DFT results

When a defect pair of a vanadium atom occupying a Si lattice site and an As atom occupying a Si lattice site in 4H-SiC (4H polytype, charge +1, spin 1/2, on the hexagonal site of Si and the quasi-cubic site of Si, about Cs symmetry, nucleus: C with 2 Si at 1.90 Å, 1 As at 1.91 Å and 1 V at 2.02 Å, 2.02 Å from the atom with the most spin) is calculated with HSE, the ¹³C hyperfine tensor eigenvalue with the smallest absolute value is -19.8 MHz, the middle principal component of the carbon-13 HFC tensor (ordered by magnitude) is -21.4 MHz, the largest-magnitude principal value of the ¹³C hyperfine tensor is -22.3 MHz and the core-polarization contribution to the ¹³C isotropic hyperfine coupling constant is 3.55 MHz.